DFT results

Formula; Case; Method; Remark; Result
CuI* + Si* → Cu* + SiI* on Cu(111); -; harmonic transition-state theory on RPBE//rev-vdW-DF2; only an estimate, as no saddle converged; "log10(k_f/s⁻¹) at 200 °C, per site at unit coverages 13.0; log10(k_f/s⁻¹) at 300 °C, per site at unit coverages 13.1; log10(k_f/s⁻¹) at 400 °C, per site at unit coverages 13.1; log10 of the reverse reaction rate per site in s⁻¹ at unit coverages and 300 °C 12.8"
B1 magnesium monoxide; F-N pair (F_{O}–N_{O}), charge-state-specific ground-state geometry; DD-r²SCAN; not checked against measurements; "relaxation volume at charge +1, Fermi level at the top of the valence band 4.8 Å^3; relaxation volume (charge state +1, electron reservoir at the CBM) 15.2 Å^3"
a-InGaZnO4 (cooling rate 3 K/ps); "O atom (bonded to 1 Ga and 2 Zn; 3.98 Å from the defect) at an O vacancy holding one H (charge -1; as H on metal; the missing O was bonded to 1 In, 1 Ga and 1 Zn; nearest metals In at 1.7 Å, Ga at 1.8 Å, Zn at 2.1 Å, Zn at 2.8 Å and Ga at 3.1 Å)"; HSE06 on r²SCAN geometries; "such values missed their lab check; a learned potential made the glass; metals trap two of the electrons, and in HSE06 such forms are almost never as stable as charge +1"; ¹⁷O NMR quadrupolar coupling parameter C_Q 4.67 MHz
neutral hydrolysis of the Si–C bond of the SiC or SiCO model cluster Si(CH2SiH3)2F-CH2SiH3 in water; pure water, 3 explicit water molecules added, associative alternative to the lowest pathway identified; PBE0-D3(BJ)/SMD//B3LYP-D4; this method missed its lab check; ΔG‡ at 25 °C (maximum rise in G from the reactants or any prior minimum) 179.9 kJ mol⁻¹
gas-phase reaction Mg(acac)2(NMe3) → Mg(acac)2 + NMe3; acac: acetylacetonato; a collision-limit estimate on ωB97M(2)//PBE0-D3(BJ); not checked against measurements; "log10 of the upper limit to the high-pressure-limit rate constant (s⁻¹) at 200 °C 10.6; log10 of the upper limit to the high-pressure-limit rate constant (s⁻¹) at 300 °C 11.9; log10 of the upper limit to the high-pressure-limit rate constant (s⁻¹) at 400 °C 12.8"
an isolated pair of neutral Na and Os atoms; lowest electronic state found; scalar-relativistic r²SCAN; -; "HOMO energy at 1.2 Å -3.52 eV; HOMO energy at 1.3 Å -3.75 eV; HOMO energy at 1.4 Å -3.83 eV; HOMO energy at 1.5 Å -3.72 eV; HOMO energy at 1.6 Å -3.65 eV; HOMO energy at 1.8 Å -4.28 eV"
interstitial N at the coincidence interface of Al-terminated θ-CuAl2(001) with TiN(001); A = 0.72 nm² per solute, coincidence lattice of 1:4 surface meshes, azimuthal rotation 0°, TiN strained by 0.3% and 0.3%; DFT-r2SCAN; "not checked against measurements; an idealized interface, with no sites tried inside the TiN"; ΔE_FS of an interstitial solute, bulk CuAl2 site to TiN fracture surface (negative if bound) 2.47 eV
a shorted capacitor of polar (Pca21) Hf0.5Zr0.5O2 (001) between Ti-ended TiN(111) electrodes; 10 cation planes thick, ordered alloy, rock-salt TiN strained to fit the film, abrupt single-domain model, polarization counted from cubic fluorite, planes counted from the interface that the polarization points away from; r²SCAN+rVV10; "not checked against measurements; the film became distorted at an interface"; "local cation–anion polar displacement normal to the interface at cation plane 8 0.27 angstrom; local cation–anion polar displacement normal to the interface at cation plane 9 0.18 angstrom"
V–Ba pair (neutral atoms, isolated); lowest state found, referenced to the free atoms; scalar-relativistic Hartree-Fock; not checked against measurements; "energy relative to the separated atoms at R = 2.2 Å 3.270 eV; energy relative to the separated atoms at R = 2.4 Å 2.113 eV"
O solute atom in the [001]-tilt Σ5 (210) symmetric grain boundary of bcc W; one segregated atom for every 0.90 nm² of boundary; RPBE; the same calculation in r2SCAN missed its lab check; solute trapping energy at the most stable trap site relative to an interstitial site in bulk W, negative if trapped -3.11 eV
gas-phase dissociative electron attachment e⁻ + AlMeBr2 → AlBr2⁻ + CH3; -; CCSD(T)//ωB97X-D3(BJ); not checked against measurements; 0 K thermochemical threshold energy 1.01 eV
gas-phase addition pathway from MoOCl3 + SiH4 to Mo(SiH3)(OH)Cl3; -; PBE0-D3(BJ)//ωB97X-D3(BJ); not checked against measurements; enthalpy barrier at 298 K with respect to the free reactants on the doublet potential energy surface 129.6 kJ mol⁻¹
Co_Ru substitution at the Σ3 (111)[1-10] STGB in CsCl-type RuAl; 3.24 solute atoms/nm²; DFT-PBEsol; the functionals differ on the solute's moment; μ(Co solute) 0.00 μB
near-interface O vacancy in a-Al2O3/β-Ga2O3(-201); at a depth of 1.9 Å in amorphous Al2O3 from interface 2, 3-fold coordinated by Al; DFT-HSE06; "one site in one model; one charge is only metastable; a lower structure may be missing; this method missed its lab check"; "Fermi-level position of the +2/+1 charge-state crossover above the β-Ga2O3 VBM 5.25 eV; transition level below conduction band of β-Ga2O3 (+2/+1) -1.06 eV; thermodynamic transition level ε(+2/+1) relative to the valence band maximum of amorphous Al2O3 4.54 eV; depth of the (+2/+1) defect level below the conduction band edge of amorphous Al2O3 0.90 eV; Fermi-level position of the +2/0 charge-state crossover above the β-Ga2O3 VBM 4.61 eV; transition level below conduction band of β-Ga2O3 (+2/0) -0.42 eV"
a-Si3N4 with 4.3 NH2/nm² and 4.3 NH/nm²; "trichloro(cyclopentadienyl)hafnium adsorbed on a full inhibitor layer of acetylacetone (enol) (bound by Hacac + NH2* → C5H7O2* + NH3; 3.4 per nm²), 1.16 nm² of surface per supercell"; r²SCAN+rVV10; "one patch of a glass that a learned potential made; the slab has a lower form"; "minimum Hf(molecule)–O(inhibitor) distance 2.16 angstrom; Δz of the precursor's Hf from the undisturbed layer's top heavy atom, positive above it 1.6 angstrom; total Bader charge of the adsorbed molecule -0.08 e"
a-SiO2 surface at a coverage of 4.1 Si-CH3 nm⁻²; etch step (*O)2Si(CH3)2 + HF(g) → (*O)SiF(CH3)2 + *OH (HF breaking the Si-O back bond), fourfold-coordinated Si, initially 1.64/1.65 Å from its O neighbors and 1.84/1.85 Å from its C neighbors, 1.65 Å bond dissociates, 1.45 nm² simulation cell; HSE06-D3(BJ)//r²SCAN+rVV10; "not checked against measurements; one patch of a glass that a learned potential made; one site of one small amorphous model"; "energy change on adsorption of the intact reactant (negative if bound) -0.40 eV; relative energy of the product at the best site found (separated reactants as zero) -1.21 eV"
S substituting for Mo at the (211) twin boundary in C11b MoSi2; one solute atom per 0.85 nm²; RPBE; "not checked against measurements; the solute relaxes over 1 Å off that site"; E_seg at the most stable segregation site, relative to a substitutional site in bulk MoSi2 (negative if bound) -2.12 eV
an isolated pair of neutral Li and Ga atoms; lowest electronic state found, relative to the separate atoms; scalar-relativistic CCSD(T); not checked against measurements; "energy relative to the separated atoms at R = 0.07 Å 11313.2 eV; energy relative to the separated atoms at R = 0.1 Å 6624.6 eV; energy relative to the separated atoms at R = 0.125 Å 4620.6 eV; energy relative to the separated atoms at R = 0.15 Å 3365.5 eV; energy relative to the separated atoms at R = 0.2 Å 1923.3 eV; energy relative to the separated atoms at R = 0.25 Å 1180.0 eV"
Cu2O(100) with 5.6 bridging OH/nm² (model of native copper oxide); "reaction [C4H9O3P]H* + Hf(NMe2)4 → [C4H9O3P]Hf(NMe2)3* + HNMe2 (Hf(NMe2)4 = tetrakis(dimethylamido)hafnium) at a full inhibitor layer of butylphosphonic acid (bound by BuPO3H2 + OH* → PC4H10O3* + H2O; 5.6 per nm²), less one molecule per cell,, 1.43 nm² of surface per supercell"; HSE06-D3(BJ)//r²SCAN+rVV10; "not checked against measurements; a surface atom is drawn up, over an unknown barrier; its electronic state is in doubt; other bonds change too; the reference layer relaxed to a lower form"; "ΔE_rxn (separated reactants → adsorbed products) 1.05 eV; energy of the separated products relative to the separated reactants 1.32 eV"
non-crystalline In2O3; O atom (bonded to 4 In at 2.15 to 2.35 Å) (the lower in coupling of 2 such), quenched sample no. 1, free of defects; r²SCAN with semicore states; "such values missed their lab check; a learned potential made the glass"; ¹⁷O NMR quadrupolar coupling parameter C_Q 2.10 MHz
SiClOC(CH3)(CHC(CH3)(O)) on CoSi2(110) terminated by both Co and Si; -; r²SCAN+rVV10//rev-vdW-DF2; the same calculation in rev-vdW-DF2 missed its lab check; formation energy with gas-phase CH4, H2O, SiH4, HCl and H2 molecules as reference 2.41 eV
Cl on the Si sublattice at the (011) twin in C54 TiSi2; solute coverage 0.88 nm⁻², axes a < b < c; DFT-r2SCAN; -; "closest Cl-Ti approach 2.49 angstrom; closest Cl-Si approach 2.84 angstrom; chlorine solute charge by Bader partitioning -0.82 e; normal expansion relative to the clean grain boundary 0.02 angstrom"
beta-gallia; O-site N (N_{O}), threefold (two tetrahedral Ga neighbors) O site, neutral, 1 unpaired electron, 1e20 defects/cm³, 300 K, relaxation-time approximation; r²SCAN + T-matrix and Boltzmann transport; "this method missed its lab check; leaves out scattering by the defect's spin or reorientation"; "frequency up to which the spectral thermal conductivity integrates to 50% of κ_lat 2.3 THz; phonon mean free path (MFP) at which cumulative κ reaches 50% of the total 83 nm"
3-atom Pt nanocluster on the CH3-capped Si(111) surface, one CH3 per top Si atom; -; r²SCAN+rVV10; "this method missed its lab check; reactions weren't searched for, so a lower one may exist"; relative energy of the surface-bond-cleaving geometry versus the lowest-lying intact geometry -3.10 eV